Calculated properties

a-InGaZnO (In:Ga:Zn = 3:1:1), O atom (neighbours Ga at 1.87 Å (which has 3 O), In at 2.07 Å (4 O), In at 2.17 Å (5 O); 2.15 Å from the defect) at an O vacancy (charge +1; the missing O was bonded to 2 In and 1 Ga; nearest metals Ga at 1.9 Å, In at 2.2 Å, In at 2.6 Å, In at 3.5 Å and In at 3.7 Å) / HSE06 on r2SCAN geometries (remark: not checked against measurements; a learned potential made the glass; it may ionize in a larger cell; this form is never the stable one in HSE06) / ¹⁷O Fermi contact term: -125 MHz / smallest-magnitude principal component of the oxygen-17 hyperfine interaction: -119 MHz / intermediate-magnitude principal value of the ¹⁷O hyperfine tensor: -119 MHz / ¹⁷O hyperfine tensor eigenvalue of greatest magnitude: -137 MHz
aqueous cleavage of the Ge-Ge bond of Ge(OGeH3)3-GeH3 (a cluster model of germanium under its native oxide) by water, model with 3 extra explicit waters, reacting associatively in pure water / PBE0-D3(BJ)/SMD//B3LYP-D4 (remark: this method missed its lab check) / Gibbs free energy of association of the separated reactants into the reactant complex at 25 °C: 8.8 kJ/mol / Gibbs energy change from the separated reactants to the first intermediate (adduct) at 25 °C: 87.3 kJ/mol / relative Gibbs energy of TS2 (Ge-Ge cleavage, 25 °C, separated reactants = 0): 150.2 kJ/mol / relative free energy of the bond-cleaved second intermediate bearing a new group on its center (25 °C, sum of isolated reactants set to zero): 130.9 kJ/mol / Gibbs energy ΔG of transition state 3 (involving 2 hydrogen transfers) at 25 °C referenced to the reactants at infinite separation: 134.5 kJ/mol / product-complex free energy at 25 °C, referenced to the free reactants: 17.8 kJ/mol
gaseous RuF2(OH)⁻, quintet, anion of: difluoro(hydroxo)ruthenium / r2SCAN-D4//ωB97X-D3(BJ) (remark: a ground state's spin is unsure) / triplet energy relative to the quintet (without ZPE): -0.01 eV
Si(111) with one H bonded to every outermost Si atom, etch step Cl2(g) → Cl (on a further Si) + Cl (on its neighbour Si), with the surface's Si-Si and Si-Si and Si-H parted (the first reaction of Cl2 near the Si-Si back bond of (*Si)3SiH), 1.15 nm² slab cell / transition-state theory on rev-vdW-DF2//r2SCAN+rVV10 (remark: r2SCAN+rVV10 missed its lab check on barriers; another bond may react more easily) / lg(r/s⁻¹) per free surface site at 25 °C, starting from the gas at a pressure of 1 Torr: -2.2 / lg(r/s⁻¹) per free surface site at 250 °C, starting from the gas at a pressure of 1 Torr: -0.2 / lg(r/s⁻¹) per free surface site at 600 °C, starting from the gas at a pressure of 1 Torr: 1.0 / common logarithm of the elementary-step rate constant in s⁻¹ at 25 °C, referenced to the adsorbed state: 4.1 / common logarithm of the elementary-step rate constant in s⁻¹ at 250 °C, referenced to the adsorbed state: 7.5 / common logarithm of the elementary-step rate constant in s⁻¹ at 600 °C, referenced to the adsorbed state: 9.3
SiFI3(ads) on CoSi2(111) with Si termination / rev-vdW-DF2 (remark: this method missed its lab check on binding energies) / Gibbs adsorption energy within the harmonic approximation at 200 °C and 10 Pa: 0.70 eV / Gibbs adsorption energy within the harmonic approximation at 300 °C and 10 Pa: 0.96 eV / Gibbs adsorption energy within the harmonic approximation at 400 °C and 10 Pa: 1.23 eV
bare W(110), ordered monolayer of the amine C6H7N (R-NH2 → RNH2*, R = phenyl) / optB88-vdW on rev-vdW-DF2 geometries (remark: not checked against measurements; a small difference, which magnifies errors) / energy change per molecule added on taking the packing density from 3.54 to 4.04 per nm² (negative if energy is released): -0.7 eV / energy change per molecule added on taking the packing density from 4.04 to 4.72 per nm² (negative if energy is released): -0.3 eV
Bi segregant at the Ti-terminated Cu(111)/TiN(111) coincidence interface, site of lowest segregation energy, one solute atom per 0.66 nm², near-coincidence match of 4:3 surface cells, in-plane rotation 30°, misfit accommodated by straining TiN -2.4% and -2.4% / DFT (r2SCAN) (remark: an idealized interface, with no sites tried inside the TiN) / nearest Cu neighbour distance from the Bi solute: 2.53 Å / nearest Ti neighbour distance from the Bi solute: 2.66 Å / bismuth solute atomic volume from Voronoi analysis: 14.4 Å^3
W-substituted orthorhombic Pca2_1 Hf$_{0.5}$Zr$_{0.5}$O$_{2}$ (W on 12.5% of cation sites) compensated by vacancies on 6.25% of cation sites, zero stress, single Zr$_{14}$Hf$_{12}$W$_{4}$O$_{64}$ SQS, single domain, axis 1 ∥ long axis, axis 3 ∥ P (fluorite reference) / DFT (LDA) (remark: not checked against measurements) / C44: 62 GPa / C55: 16 GPa / C66: 88 GPa